Simulation summary

chlorine-passivated Si(100)-2×1 surface with a single Cl on every dimer atom, F atom (in F2S, which has no bond to the surface; bonded to S; one of 2 alike) of reacted SF4 (split into F2S (with no bond to the surface) and 2 × F (on Si)), θ = 0.85 nm⁻² by r2SCAN+rVV10 (remark: other products may be lower) -> bond length d(F-S) 1.60 Å, height relative to the topmost heavy atom of the surface before adsorption 2.5 Å